compound; space group; case; functional; remark; result
ZnTe (zinc telluride); F-43m, #216; Ti in an interstitial position; r²SCAN+rVV10 with HSE06 band edges; "a lower state may be missing; spin-orbit coupling matters here, and is left out; less sure for a partly filled d or f shell"; "transition level above valence band (+2/+1) 0.74 eV; transition level below conduction band (+2/+1) 1.58 eV"
pristine TiN(100); -; "MoO2Cl2 adsorbed on a full inhibitor layer of ethanol (bound by EtOH → C2H5O* + ½ H2; 6.7 per nm²), less one molecule per cell,, 1.78 nm² cell, gas at 10 Pa"; transition-state theory on r²SCAN+rVV10; "not checked against measurements; with estimated vibrations"; log10 of the equilibrium fractional coverage by the intact molecule, ignoring reactions (400 °C) 0.0
amorphous SiCN:H with a hydrogen content of 39 at.% (simulation cell Si36N22C28H54); -; reaction Si-N + NH3 → Si-NH2 + H-N of one molecule with one Si-N bond, at one 1.72 Å bond picked as typical, with the attacked Si bonded to 3 N and 1 C, and the leaving N to 1 H and 2 Si at angles of 118° and 128° to the bond; r²SCAN+rVV10; "barely checked against measurements; the glass is a bond-switching model; other bonds change too; probably about 0.2 eV too low, to judge by coupled cluster on molecules; the highest of 2 saddles"; "transition-state energy (relative to the free gas and the empty glass) 2.94 eV; activation barrier (from the molecule's lowest state beside the bond) 2.65 eV"
rutile SnO2; P42/mnm, #136; interstitial As diffusion, path: the lowest for long-range travel, charge +3; hybrid DFT (HSE06); "depends on the cell's size; a rival form or path lies close; not checked against measurements"; "migration volume (positive if pressure raises the barrier) -1.3 Å³; slope of the migration barrier with tensile biaxial strain in the (001) plane 249 meV/%; slope of the migration barrier with tensile strain under uniaxial stress along [100] 52 meV/%"
amorphous SiO2 surface bearing 4.1 OH groups per nm²; -; "reaction O-H* + WCl5 → O-WCl4* + HCl at a full inhibitor layer of (dimethylamino)trimethylsilane (bound by SiMe3(NMe2) + H* → SiC3H9* + C2H7N; 2.8 per nm²), 1.45 nm² cell, gas at 10 Pa"; transition-state theory on r²SCAN+rVV10; "not checked against measurements; one patch of a glass that a learned potential made; the slab has a lower form; with estimated vibrations"; "log10 of the net rate per site in s⁻¹, ignoring competing reactions (250 °C) -16.1; log10 of the net rate per site in s⁻¹, ignoring competing reactions (400 °C) -12.6; log10 of the net rate per site in s⁻¹, ignoring competing reactions (550 °C) -10.3"
Mo (110), bare; -; bis(diethylamino)silane adsorbed, 1.12 nm² cell; optB88-vdW//r²SCAN+rVV10; "not checked against measurements; crowded by its periodic images"; molecular adsorption energy (negative if bound) -3.20 eV
Ir(EtCp)(cod) adsorbed on Ir(111) precovered with 3.7 NH per nm²; -; 1.61 nm² cell, cod: 1,5-cyclooctadiene; rev-vdW-DF2; the search may have missed a lower arrangement of the layer; "longest C-C bond length within the adsorbate 1.54 Å; longest Ir-C bond length within the adsorbate 2.31 Å"
otherwise clean Si0.5Ge0.5(001)-(2×1) strained to the Si lattice constant (−2.0%); -; reaction Cl* + H* → HCl(g) (recombinative desorption) at neighbouring atoms of two dimers in one row (Si-Cl and Ge-H), 2.36 nm² cell; RPBE//r²SCAN+rVV10; "not checked against measurements; one random arrangement of the alloy"; "reaction energy (to the separated products) 1.48 eV; reaction energy (to the adsorbed products, before desorption) 1.46 eV; desorption energy of the gaseous product 0.02 eV"
gas-phase reaction TaO(NEt2)3 → TaO(NEt2)2 + NEt2; -; -; ωB97M-V//PBE0-D3(BJ); not checked against measurements; "bond dissociation enthalpy at 298 K 382.3 kJ/mol; Gibbs energy of reaction at 298 K and 1 bar 318 kJ/mol; Gibbs energy of reaction at 500 K and 1 bar 273 kJ/mol; Gibbs energy of reaction at 700 K and 1 bar 228 kJ/mol"
polar orthorhombic (Pca21) Hf0.5Zr0.5O2 with Ga on 6.25% of the cation sites and compensating vacancies on 1.56% of the O sites; -; (001) film at 0% biaxial strain, one quasi-random Hf15Zr15Ga2O63 cell, uniform polarization reversal with oxygen crossing the cation planes, through Pbcm; HSE06 on r²SCAN+rVV10 geometries; -; computed band gap (at the transition state) 4.9 eV
a-InGaZnO4 at a low density of 4.75 g/cm³; -; "O atom (bonded to 2 Ga and 1 Zn; 3.95 Å from the defect) at an O vacancy (charge 0; the missing O was bonded to 2 In and 1 Zn; nearest metals In at 2.1 Å, In at 2.2 Å, Zn at 2.5 Å, Zn at 2.8 Å and Zn at 3.6 Å)"; DFT (r2SCAN); "such values missed their lab check; a learned potential made the glass; the sign means little, as η is near 1"; "quadrupole coupling C_Q of ¹⁷O -4.02 MHz; field-gradient asymmetry η 0.98"
the gas-phase dissociative ionization e⁻ + AlMe3(NMe3) → AlMe3⁺ + NMe3 + 2 e⁻; -; -; r²SCAN-D4//ωB97X-D3(BJ); not checked against measurements; thermochemical threshold energy at 0 K 9.82 eV